Relaxed structures from a DFT study of interstitial Be at the B core of the 30° Shockley partial in BAs (F-43m)

They can include metastable forms and reference structures, such as a clean host or a free molecule. Learned potentials proposed many of the starting structures, and made any amorphous part.

The defect in the perfect supercell (As288B288Be), relaxed in r2SCAN:
577
Lattice="17.5808 -16.5754 0 17.5808 16.5754 0 0 0 13.5337" pbc="T T T"
As 17.579 -14.507 0.002
B 19.531 -13.821 0.001
As 19.528 -11.752 0
As 13.685 -11.718 0.002
B 21.478 -11.07 -0.001
B 15.635 -11.039 0.001
As 9.767 -8.97 0.002
As 15.631 -8.972 0
B 11.722 -8.283 0.002
B 17.583 -8.287 -0.001
As 11.721 -6.213 0.001
As 17.579 -6.217 -0.001
B 7.813 -5.524 0.002
B 13.675 -5.525 0
As 25.304 -3.559 0.009
As 7.814 -3.453 0.002
As 13.676 -3.455 0.001
As 19.535 -3.457 -0.001
As 31.263 -3.466 0.01
B 3.906 -2.765 0.003
B 9.768 -2.764 0.001
B 15.63 -2.766 0
B 21.49 -2.764 -0.001
Be 27.357 -2.418 0.02
As 3.906 -0.694 0.002
As 9.768 -0.694 0.001
As 15.63 -0.695 0.001
As 21.491 -0.691 0
As 33.208 -0.692 0.005
B 5.859 -0.005 0.001
B 11.722 -0.005 0.001
B 17.584 -0.003 0.001
B 23.443 0.003 0.001
B 29.338 0.082 0.005
As 5.86 2.065 0
As 11.723 2.065 0.001
As 17.583 2.068 0.001
As 23.442 2.079 0.002
As 29.33 2.131 0.004
B 7.814 2.753 0
B 13.677 2.754 0.001
B 19.536 2.761 0.002
B 25.389 2.788 0.003
B 31.275 2.797 0.003
As 13.676 4.825 0.003
As 19.535 4.833 0.002
As 25.391 4.854 0.003
B 9.768 5.509 -0.001
B 15.629 5.519 0.002
B 21.487 5.527 0.003
B 27.348 5.536 0.003
As 15.627 7.591 0.005
As 21.487 7.598 0.003
B 11.725 8.257 0.007
B 17.58 8.283 0.003
B 23.439 8.293 0.003
As 17.579 10.355 0.005
As 23.44 10.363 0.003
B 13.671 11.033 0.006
B 19.532 11.047 0.003
As 19.534 13.119 0.004
B 15.631 13.809 0.007
B 17.58 16.572 0.003
B 27.419 -4.109 0.121
B 27.984 -5.304 1.104
B 16.61 -13.808 1.695
As 22.461 -11.752 1.691
As 16.607 -11.737 1.694
B 18.559 -11.053 1.693
B 12.701 -11.039 1.695
As 12.699 -8.97 1.694
As 18.556 -8.981 1.692
As 24.414 -8.998 1.689
B 8.79 -8.282 1.695
B 14.653 -8.284 1.693
B 20.508 -8.296 1.69
As 26.287 -6.263 1.652
As 8.79 -6.212 1.694
As 14.651 -6.214 1.692
As 20.501 -6.222 1.692
B 10.744 -5.524 1.693
B 16.604 -5.527 1.691
B 22.452 -5.539 1.686
As 4.883 -3.454 1.694
As 10.745 -3.454 1.693
As 16.606 -3.456 1.692
As 22.46 -3.46 1.692
B 6.837 -2.764 1.694
B 12.699 -2.765 1.692
B 18.56 -2.765 1.691
B 24.42 -2.765 1.71
B 30.334 -2.732 1.707
As 0.976 -0.694 1.695
As 6.837 -0.694 1.693
As 12.699 -0.695 1.692
As 18.56 -0.694 1.692
As 24.426 -0.682 1.691
As 30.291 -0.66 1.696
B 2.929 -0.004 1.694
B 8.791 -0.005 1.693
B 14.654 -0.005 1.692
B 20.514 -0.001 1.692
B 32.242 0.016 1.697
B 26.355 0.083 1.727
As 2.929 2.066 1.693
As 8.792 2.066 1.692
As 14.654 2.065 1.693
As 20.513 2.071 1.693
As 26.358 2.132 1.719
As 32.24 2.086 1.696
B 4.882 2.754 1.693
B 10.746 2.755 1.692
B 16.606 2.758 1.693
B 22.465 2.766 1.695
B 28.328 2.787 1.7
As 10.747 4.825 1.694
As 16.605 4.83 1.694
As 22.464 4.838 1.695
As 28.327 4.853 1.698
B 6.835 5.51 1.691
B 12.702 5.516 1.696
B 18.558 5.522 1.694
B 24.415 5.538 1.697
As 12.698 7.586 1.71
As 18.557 7.594 1.695
As 24.416 7.606 1.695
B 8.795 8.257 1.695
B 14.649 8.28 1.695
B 20.51 8.287 1.694
As 14.641 10.351 1.708
As 20.51 10.358 1.695
B 16.598 11.042 1.696
B 22.463 11.051 1.694
As 16.605 13.115 1.7
B 18.557 13.809 1.696
As 28.401 -3.383 1.827
As 17.583 -14.504 3.387
B 19.535 -13.816 3.385
As 13.675 -11.735 3.387
As 19.535 -11.744 3.384
B 21.488 -11.057 3.383
B 15.629 -11.048 3.386
As 9.767 -8.969 3.387
As 15.627 -8.977 3.385
As 21.487 -8.985 3.382
B 11.721 -8.282 3.386
B 17.58 -8.29 3.384
B 23.441 -8.298 3.38
As 11.721 -6.213 3.385
As 17.578 -6.218 3.384
As 23.439 -6.225 3.378
B 7.813 -5.523 3.385
B 13.674 -5.525 3.384
B 19.529 -5.53 3.383
B 25.398 -5.542 3.377
As 7.814 -3.453 3.385
As 13.676 -3.455 3.384
As 19.534 -3.457 3.383
As 25.397 -3.465 3.392
As 31.272 -3.468 3.405
B 3.906 -2.764 3.386
B 9.768 -2.764 3.385
B 15.63 -2.766 3.383
B 21.488 -2.765 3.386
B 27.331 -2.73 3.439
As 3.906 -0.693 3.386
As 9.768 -0.694 3.384
As 15.631 -0.696 3.383
As 21.49 -0.692 3.384
As 27.342 -0.658 3.398
As 33.212 -0.69 3.389
B 0.002 0 3.388
B 5.86 -0.004 3.385
B 11.723 -0.005 3.384
B 17.584 -0.004 3.384
B 23.444 0.001 3.385
B 29.305 0.012 3.392
As 5.861 2.066 3.384
As 11.723 2.065 3.384
As 17.583 2.068 3.384
As 23.441 2.078 3.387
As 29.303 2.085 3.39
B 7.815 2.755 3.384
B 13.678 2.753 3.385
B 19.536 2.761 3.385
B 25.385 2.799 3.404
B 31.258 2.77 3.388
As 7.817 4.826 3.383
As 13.678 4.823 3.388
As 19.535 4.833 3.385
As 25.388 4.86 3.396
B 9.771 5.516 3.386
B 15.629 5.519 3.386
B 21.487 5.526 3.386
B 27.347 5.538 3.39
As 9.787 7.586 3.388
As 15.628 7.591 3.387
As 21.487 7.598 3.386
B 11.746 8.272 3.419
B 17.581 8.283 3.387
B 23.439 8.293 3.387
As 11.721 10.33 3.362
As 17.581 10.355 3.389
As 23.44 10.363 3.386
B 13.667 11.023 3.411
B 19.533 11.047 3.386
As 19.534 13.119 3.387
B 15.636 13.811 3.395
B 16.605 -13.813 5.078
As 16.605 -11.741 5.077
As 22.466 -11.746 5.074
B 18.558 -11.053 5.076
B 12.697 -11.046 5.078
As 12.697 -8.975 5.077
As 18.557 -8.981 5.075
As 24.422 -8.986 5.071
B 8.789 -8.281 5.079
B 14.65 -8.287 5.076
B 20.511 -8.293 5.073
As 8.789 -6.212 5.077
As 14.65 -6.216 5.076
As 20.509 -6.221 5.072
As 26.391 -6.226 5.063
B 28.355 -5.553 5.061
B 10.743 -5.524 5.077
B 16.602 -5.528 5.075
B 22.462 -5.531 5.069
As 4.883 -3.453 5.077
As 10.745 -3.454 5.076
As 16.605 -3.457 5.075
As 22.465 -3.458 5.075
As 28.334 -3.469 5.097
B 6.837 -2.764 5.077
B 12.699 -2.765 5.075
B 18.559 -2.765 5.075
B 24.419 -2.765 5.079
B 30.281 -2.761 5.082
As 0.978 -0.693 5.079
As 6.837 -0.694 5.076
As 12.7 -0.696 5.075
As 18.56 -0.694 5.075
As 24.42 -0.689 5.078
As 30.28 -0.689 5.082
B 2.931 -0.002 5.078
B 8.791 -0.005 5.076
B 14.654 -0.008 5.075
B 20.513 -0.002 5.076
B 26.368 0.019 5.088
B 32.233 0.002 5.08
As 2.931 2.069 5.077
As 8.793 2.065 5.075
As 14.655 2.061 5.076
As 20.512 2.071 5.077
As 26.368 2.09 5.085
As 32.233 2.074 5.079
B 4.884 2.758 5.076
B 10.747 2.753 5.076
B 16.607 2.757 5.076
B 22.463 2.764 5.079
B 28.324 2.772 5.082
As 10.751 4.822 5.076
As 16.607 4.828 5.077
As 22.463 4.838 5.079
As 28.324 4.843 5.08
B 6.838 5.518 5.073
B 12.71 5.5 5.09
B 18.559 5.522 5.077
B 24.413 5.54 5.084
As 12.708 7.566 5.084
As 18.559 7.594 5.077
As 24.414 7.608 5.081
B 8.795 8.278 5.069
B 14.655 8.279 5.082
B 20.511 8.287 5.078
As 14.666 10.354 5.08
As 20.512 10.359 5.078
B 16.616 11.042 5.089
B 22.463 11.053 5.077
As 16.612 13.116 5.084
B 18.561 13.811 5.081
As 17.581 -14.505 6.769
B 19.535 -13.816 6.768
As 13.674 -11.739 6.769
As 19.535 -11.744 6.767
B 15.627 -11.051 6.768
B 21.488 -11.056 6.765
As 9.766 -8.973 6.769
As 15.627 -8.979 6.767
As 21.488 -8.984 6.764
B 11.72 -8.285 6.769
B 17.58 -8.29 6.766
B 23.442 -8.296 6.761
As 11.719 -6.214 6.768
As 17.579 -6.219 6.765
As 23.443 -6.223 6.758
B 7.813 -5.522 6.769
B 13.672 -5.526 6.767
B 19.532 -5.529 6.763
B 25.398 -5.537 6.751
As 7.814 -3.453 6.768
As 13.675 -3.456 6.767
As 19.535 -3.457 6.766
As 25.398 -3.462 6.767
As 31.258 -3.46 6.772
B 3.908 -2.763 6.77
B 9.768 -2.765 6.768
B 15.629 -2.766 6.767
B 21.488 -2.765 6.766
B 27.349 -2.763 6.777
As 3.907 -0.693 6.769
As 9.768 -0.695 6.767
As 15.63 -0.696 6.768
As 21.489 -0.693 6.768
As 27.349 -0.687 6.773
As 33.209 -0.693 6.771
B 0 -0.002 6.77
B 5.861 -0.003 6.768
B 11.723 -0.007 6.767
B 17.583 -0.004 6.767
B 23.442 0 6.769
B 29.302 0.003 6.772
As 5.861 2.067 6.767
As 11.725 2.061 6.767
As 17.583 2.068 6.768
As 23.441 2.074 6.77
As 29.301 2.076 6.771
B 13.682 2.743 6.771
B 7.815 2.756 6.766
B 19.535 2.76 6.768
B 25.392 2.773 6.773
B 31.255 2.764 6.77
As 7.816 4.826 6.764
As 13.684 4.808 6.77
As 19.535 4.833 6.769
As 25.392 4.845 6.772
B 9.771 5.514 6.764
B 15.632 5.515 6.77
B 21.486 5.527 6.769
B 27.346 5.532 6.77
As 9.773 7.585 6.761
As 15.634 7.588 6.768
As 21.487 7.599 6.77
B 11.728 8.273 6.764
B 17.585 8.282 6.771
B 23.437 8.298 6.769
As 11.723 10.351 6.751
As 17.593 10.355 6.773
As 23.439 10.366 6.769
B 13.678 11.041 6.766
B 19.542 11.048 6.773
As 19.537 13.12 6.772
B 15.63 13.81 6.772
As 26.374 -6.231 8.442
B 22.461 -5.533 8.448
B 28.331 -5.544 8.432
As 12.707 7.567 8.446
B 8.792 8.272 8.45
B 16.604 -13.814 8.461
As 16.604 -11.742 8.459
As 22.464 -11.748 8.457
B 18.557 -11.054 8.458
B 12.697 -11.047 8.46
As 12.697 -8.976 8.46
As 18.556 -8.982 8.457
As 24.418 -8.989 8.453
B 8.789 -8.281 8.46
B 14.65 -8.288 8.458
B 20.509 -8.294 8.455
As 8.79 -6.212 8.46
As 14.648 -6.217 8.457
As 20.507 -6.221 8.453
B 10.743 -5.524 8.46
B 16.6 -5.528 8.455
As 4.884 -3.453 8.462
As 10.745 -3.454 8.46
As 16.605 -3.457 8.458
As 22.465 -3.46 8.456
As 28.329 -3.464 8.463
B 6.837 -2.764 8.461
B 12.699 -2.766 8.459
B 18.559 -2.765 8.457
B 24.418 -2.767 8.456
B 30.279 -2.764 8.464
As 0.977 -0.693 8.462
As 6.838 -0.694 8.46
As 12.7 -0.696 8.459
As 18.559 -0.694 8.459
As 24.42 -0.693 8.461
As 30.278 -0.691 8.464
B 2.93 -0.003 8.461
B 8.791 -0.006 8.459
B 14.655 -0.009 8.461
B 20.513 -0.002 8.459
B 26.371 0.003 8.464
B 32.231 -0.001 8.463
As 2.93 2.068 8.459
As 8.792 2.064 8.458
As 14.656 2.059 8.462
As 20.511 2.071 8.46
As 26.369 2.081 8.462
As 32.232 2.072 8.462
B 4.884 2.757 8.458
B 10.747 2.751 8.457
B 16.607 2.756 8.461
B 22.463 2.765 8.46
B 28.324 2.768 8.462
As 10.748 4.819 8.454
As 16.608 4.827 8.461
As 22.463 4.838 8.46
As 28.324 4.841 8.461
B 6.838 5.515 8.456
B 12.706 5.501 8.453
B 18.56 5.521 8.462
B 24.412 5.543 8.456
As 18.56 7.593 8.462
As 24.414 7.609 8.458
B 14.655 8.276 8.458
B 20.512 8.287 8.462
As 14.661 10.351 8.454
As 20.515 10.359 8.464
B 16.611 11.044 8.46
B 22.465 11.052 8.463
As 16.607 13.117 8.462
B 18.559 13.81 8.463
As 19.533 -11.746 10.149
B 21.486 -11.059 10.148
As 15.626 -8.979 10.15
As 21.484 -8.988 10.146
B 17.578 -8.291 10.148
B 23.437 -8.302 10.143
As 17.573 -6.219 10.145
As 23.43 -6.229 10.138
B 19.522 -5.53 10.14
B 25.387 -5.55 10.132
As 19.533 -3.457 10.149
As 25.392 -3.473 10.143
B 21.488 -2.764 10.146
B 7.814 2.752 10.149
B 25.384 2.802 10.136
As 7.814 4.821 10.147
As 13.678 4.821 10.15
As 25.387 4.861 10.143
B 9.769 5.505 10.145
B 27.346 5.538 10.149
As 9.77 7.572 10.138
B 11.732 8.242 10.129
As 11.741 10.301 10.072
B 13.68 11.034 10.142
As 17.581 -14.506 10.152
B 19.534 -13.817 10.151
As 13.674 -11.737 10.152
B 15.627 -11.05 10.151
As 9.767 -8.969 10.151
B 11.721 -8.282 10.151
As 11.721 -6.213 10.151
B 7.814 -5.523 10.153
B 13.674 -5.525 10.15
As 7.814 -3.453 10.152
As 13.676 -3.455 10.151
As 31.26 -3.462 10.15
B 3.906 -2.764 10.153
B 9.768 -2.764 10.152
B 15.63 -2.767 10.151
B 27.333 -2.766 10.155
As 3.906 -0.694 10.152
As 9.768 -0.695 10.151
As 15.631 -0.697 10.152
As 21.49 -0.691 10.15
As 27.346 -0.68 10.162
As 33.208 -0.693 10.155
B -0.001 -0.003 10.154
B 5.86 -0.005 10.151
B 11.723 -0.006 10.151
B 17.584 -0.004 10.151
B 23.443 0.001 10.152
B 29.301 0.004 10.155
As 5.86 2.065 10.15
As 11.723 2.063 10.15
As 17.583 2.067 10.152
As 23.441 2.078 10.151
As 29.301 2.079 10.153
B 13.678 2.751 10.151
B 19.536 2.76 10.152
B 31.256 2.766 10.153
As 19.536 4.832 10.153
B 15.63 5.517 10.152
B 21.487 5.526 10.153
As 15.63 7.589 10.152
As 21.488 7.598 10.153
B 17.582 8.283 10.153
B 23.439 8.294 10.153
As 17.583 10.355 10.154
As 23.441 10.363 10.154
B 19.535 11.048 10.154
As 19.535 13.119 10.154
B 15.631 13.809 10.155
B 28.359 -5.64 11.729
B 16.605 -13.814 11.843
As 22.46 -11.754 11.84
As 16.604 -11.741 11.843
B 18.556 -11.055 11.841
B 12.701 -11.039 11.843
As 12.699 -8.97 11.842
As 18.553 -8.984 11.839
As 24.409 -9.003 11.835
B 8.79 -8.282 11.844
B 14.653 -8.284 11.842
B 20.505 -8.297 11.837
As 26.355 -6.265 11.811
As 8.791 -6.212 11.844
As 14.651 -6.215 11.842
As 20.488 -6.223 11.827
B 10.744 -5.524 11.843
B 16.604 -5.527 11.84
B 22.432 -5.539 11.819
As 28.38 -3.561 11.771
As 4.883 -3.454 11.845
As 10.745 -3.454 11.843
As 16.606 -3.456 11.842
As 22.46 -3.461 11.84
B 6.837 -2.764 11.844
B 12.699 -2.765 11.843
B 18.559 -2.765 11.841
B 24.426 -2.766 11.828
As 0.976 -0.694 11.845
As 6.837 -0.694 11.843
As 12.699 -0.695 11.843
As 18.56 -0.694 11.843
As 24.427 -0.681 11.845
B 2.929 -0.005 11.844
B 8.791 -0.005 11.843
B 14.654 -0.006 11.843
B 20.514 -0.001 11.843
B 32.231 0 11.847
B 26.352 0.093 11.811
As 2.928 2.066 11.843
As 8.791 2.064 11.842
As 14.654 2.064 11.844
As 20.513 2.071 11.844
As 26.356 2.138 11.818
As 32.233 2.077 11.845
B 4.882 2.753 11.842
B 10.746 2.752 11.842
B 16.607 2.757 11.844
B 22.465 2.766 11.843
B 28.328 2.787 11.84
As 10.746 4.822 11.841
As 16.606 4.829 11.845
As 22.464 4.838 11.844
As 28.327 4.854 11.841
B 6.833 5.506 11.838
B 12.701 5.508 11.841
B 18.558 5.522 11.845
B 24.415 5.537 11.842
As 12.701 7.577 11.84
As 18.558 7.594 11.845
As 24.416 7.606 11.844
B 8.785 8.25 11.829
B 14.652 8.277 11.844
B 20.51 8.287 11.845
As 14.651 10.35 11.843
As 20.511 10.358 11.846
B 16.604 11.044 11.845
B 22.463 11.051 11.845
As 16.605 13.117 11.847
B 18.558 13.809 11.846
B 30.294 -2.766 11.856
As 30.273 -0.683 11.851
As 11.732 10.312 13.447
As 21.471 -9.005 13.531
B 23.416 -8.331 13.526
As 23.357 -6.272 13.503
B 25.276 -5.637 13.499
B 19.531 -5.528 13.53
As 27.343 -0.406 13.528
As 7.813 4.822 13.532
As 9.767 7.577 13.53
